Calculated properties

| crystal | space group | system | method | remark | result | lab value |
|---|---|---|---|---|---|---|
| Pt3In8Ga | Pm-3m, cubic | (111)-oriented surface, 7.4 Å film | HSE06 hybrid DFT | doubtful: it includes the strain energy of another functional's geometry | E_surf 0.73 J/m² | - |
| Ga2AlSb3 | P31m, trigonal | bismuth atom occupying an antimony lattice site (next to 4 Ga), 1 in 18 | DFT (PBEsol) | - | calculated E_LUMO − E_HOMO 0.029 eV | - |
| LaYTa2O8 | C2, monoclinic | - | r2SCAN meta-GGA | - | mean nearest-neighbour (NN) distance of yttrium for a coordination number of 8 2.396 angstrom; mean nearest-neighbour (NN) distance of lanthanum for a coordination number of 8 2.478 angstrom | - |
| Ge3Si2 | I41/amd, tetragonal | - | rMS-RPBEl | - | calculated largest energy gap near the Fermi level 0.620 eV; calculated E_LUMO − E_HOMO 0.620 eV | Si0.4Ge0.6 (alloy, amorphous): optical gap 1.41 eV (film, hydrogenated alloy) |
| Ca2ZnN2 | I4/mmm, tetragonal | (100)-oriented surface, 3.6 Å film | r2SCAN meta-GGA | - | valence band maximum below the vacuum level 1.90 eV | - |
| Ti2MoPd | Fm-3m, cubic | neutral nitrogen interstitial, 32-atom cell | HSE06 hybrid DFT | - | mean density of states in a window of roughly ±0.4 eV centred on EF 0.390 states/eV per atom | - |
| V2NAs | P63/mmc, hexagonal | - | r2SCAN meta-GGA | - | enthalpy of formation -0.84 eV/atom | - |
| UPb2 | Cmmm, orthorhombic | (100)-oriented surface, 4.5 Å film | DFT-LDA | - | mean density of states in a window of roughly ±0.2 eV centred on EF 1.863 states/eV per atom; degree of spin polarisation around EF 23.10 %; largest on-site spin moment 1.292 Bohr magnetons | - |
| ScAg2Zn | Cmcm, orthorhombic | (001)-oriented surface, 6.9 Å film | r2SCAN meta-GGA | - | E_surf 1.25 J/m² | - |
| TiCu7Au2 | C2/m | - | SG4 | doubtful: it includes the strain energy of another functional's geometry | enthalpy of formation -0.07 eV/atom | - |
| CdPd8Te6 | Pm, monoclinic | middle pair | DFT (PBEsol) | - | mean density of states in a window of roughly ±0.4 eV centred on EF 0.485 states/eV per atom; E(pair) − E(isolated defects) -0.034 eV | - |
| BaBi2O6 | P-31m | Se substituting for O, 1 in 18 | HSE06 hybrid DFT | doubtful: it includes the strain energy of another functional's geometry | energy of substitution 2.01 eV | - |
| Ti4Ru2Ir | P-1, triclinic | - | DFT-LDA | doubtful: it includes the strain energy of another functional's geometry | enthalpy of formation -0.74 eV/atom | - |
| fluorite-type PtSn2 | Fm-3m | Re substituting for Sn, 1 in 16 | DFT (PBEsol) | doubtful | energy of substitution 3.07 eV | - |
| CrIrCo2 | Cmcm | (010) surface, 8.8 Å film | DFT (PBEsol) | doubtful | total magnetic moment per atom 0.10 Bohr magnetons per atom | - |
| Y2PdGe | P21/m | (001) surface, 14.5 Å film | DFT (PBEsol) | - | work function φ 2.59 eV | - |